Computed values

[PBEsol] tetragonal ordered Fe3Ge0.5Si0.5 in P4/mmm, neutral v_Si, 32-atom supercell: electronic density of states near the Fermi level (within about 0.4 eV) = 0.829 states/eV per atom, DOS spin polarization near EF = -39.34 %, total magnetic moment per cell = 52.51 μB, maximum site-projected spin moment = 2.317 μB
[PBEsol] monoclinic ordered Ge1.5Si2.5C3 in Cm: electronic density of states near the Fermi level (within about 0.4 eV) = 0.123 states/eV per atom
[HSE06] orthorhombic Nb2C (niobium carbide) in Pnma, Si_C, site fraction 1/8: electronic density of states near the Fermi level (within about 0.4 eV) = 0.281 states/eV per atom
[HSE06] orthorhombic Y4C5 (yttrium carbide) in Pbam, P_C (site 1 of 3), site fraction 1/20 (remark: doubtful: the cells may differ in a second way, such as a distortion that only some of them made, so their differences needn't come from the stated change): electronic density of states near the Fermi level (within about 0.4 eV) = 0.254 states/eV per atom
[LDA] Co6HfZr2Si6 in Fmmm: electronic density of states near the Fermi level (within about 0.4 eV) = 0.593 states/eV per atom
[rev-vdW-DF2] orthorhombic TaNb2WS8 (tantalum niobium tungsten sulfide) in Pmm2: electronic density of states near the Fermi level (within about 0.4 eV) = 0.546 states/eV per atom
[HSE06] tetragonal intermetallic YAu2Al2 in I4/mmm, neutral v_Y, 25-atom supercell: electronic density of states near the Fermi level (within about 0.4 eV) = 0.418 states/eV per atom
[HSE06] hexagonal Ru3Sc3Ge2Si in P-62m, neutral v_Sc, 27-atom supercell: electronic density of states near the Fermi level (within about 0.4 eV) = 0.360 states/eV per atom